Computed values

We ran r²SCAN+rVV10 on La6SnTe7 (space group P-1) and found that its bulk modulus is 35 GPa.
We ran r²SCAN+U on CrMoO4 (space group P-42_1m) and found that its volume is 10.6 Å³/atom.